DFT results

Q: What does harmonic transition-state theory on optB88-vdW//rev-vdW-DF2 give for the reaction Ir(EtCp)* + H* → Ir* + EtCpH* on Ir(211) (EtCpH: 1-ethylcyclopentadiene) (remark: the same calculation in rev-vdW-DF2 missed its lab check on barriers; an adsorbate's ring lies on the surface, and has nearly left its metal; the saddle is only one stage's, and another may be higher; DFT didn't follow the whole path)?
A: The common logarithm of the rate constant of the forward reaction in s⁻¹ per site, at 200 °C and unit coverages is -1.8, the common logarithm of the rate constant of the forward reaction in s⁻¹ per site, at 300 °C and unit coverages is 1.0 and the common logarithm of the rate constant of the forward reaction in s⁻¹ per site, at 400 °C and unit coverages is 2.9.